crystal, symmetry, method, result
PtRh3B, C2/m, r²SCAN, magnetic moment at the Pt site 0.47 μB; magnetic moment at the B site -0.04 μB
CuNi2Co, P4/mmm, r²SCAN, magnetic moment at the Co site 2.03 μB; magnetic moment at the Ni site 0.67 μB
Ta3CrBa4O12, Im-3m, r2SCAN+U, magnetic moment at the Cr site 2.30 μB; magnetic moment at the Ta site -0.23 μB
Mg2AgRb3Cl9, P-3m1, r2SCAN+rVV10, magnetic moment at the Ag site 0.38 μB
IrSrBa6, C2/c, r²SCAN, magnetic moment at the Ir site 0.07 μB
Fe4NbP2, P4_2/mnm, r²SCAN, magnetic moment at the Nb site 0.08 μB; magnetic moment at the Fe site 2.26 μB; magnetic moment at the P site -0.06 μB
Bi2PtY6, P-62m, r2SCAN+rVV10, magnetic moment at the Pt site 0.11 μB; magnetic moment at the Bi site -0.03 μB
MnK2Br6, P2_1/c, r2SCAN+U+rVV10, magnetic moment at the Mn site 3.57 μB
RuCeSi, P4/nmm, r²SCAN, magnetic moment at the Ce site 0.97 μB; magnetic moment at the Ru site -0.05 μB
UCe3K3S8, R-3m, r2SCAN+rVV10, magnetic moment at the Ce site 0.99 μB; magnetic moment at the U site 1.92 μB
NbInKCl6, P-31c, r2SCAN+rVV10, magnetic moment at the Nb site 0.66 μB
TiKCs2F6, Immm, r2SCAN+U, magnetic moment at the Ti site 0.72 μB
Zn3ZrSc2, P4/mmm, r²SCAN, magnetic moment at the Sc site 0.08 μB; magnetic moment at the Zr site 0.18 μB
V3MnFe2, Cmmm, r²SCAN, magnetic moment at the Mn site 2.93 μB
SnEu2Br6, R-3m, r2SCAN+rVV10, magnetic moment at the Eu site 6.88 μB
KEuSe2O8, P-1, r²SCAN, magnetic moment at the Eu site 5.97 μB